Calculated properties

When a neutral N vacancy (site 2 of 4) in Sc4InAlN6 [No. 10] (24-atom simulation cell, with respect to the elemental phases) is calculated with HSE06 (remark: doubtful: it includes the strain energy of another functional's geometry), the defect formation energy is 3.0 eV.

When Y2CuSe [No. 11] is calculated with optB88-vdW, the density of states within about 0.4 eV of the Fermi level is 0.693 states/eV per atom.

When a neutral O vacancy (4-fold site) in CaTiO3 [No. 74] (40-atom simulation cell, with respect to the elemental phases) is calculated with PBEsol, the defect formation energy is 5.6 eV.

When the (11-20) face of RbZnP [No. 194] (slab thickness = 4.1 Å) is calculated with optPBE-vdW, the calculated smallest direct gap is 0.838 eV.

We ran HSE06 on a neutral interstitial H atom in Pb4SnS4Se [No. 12] (30-atom simulation cell, with respect to the elemental phases) (remark: doubtful: it includes the strain energy of another functional's geometry) and found that its defect formation energy is 1.4 eV.

We ran r2SCAN+D4 on a neutral C vacancy (site 1 of 3) in a sheet of CuB2C8N8 (19-atom simulation cell, with respect to the elemental phases) and found that its defect formation energy is 2.2 eV.

When Ga substituting for Si in Cs2SiH6 [No. 225] (1 of 8 replaced) is calculated with r2SCAN+D3(BJ), the substitution energy is 2.7 eV.

We ran HSEsol on C substituting for B (site 2 of 2) in Co5NiB2 [No. 31] (1 of 8 replaced) and found that its density of states within about 0.4 eV of the Fermi level is 0.230 states/eV per atom, its spin polarisation near the Fermi level is -14.28 %, its net spin moment of the cell is 33.62 μB and its largest spin moment on one atom is 1.845 μB.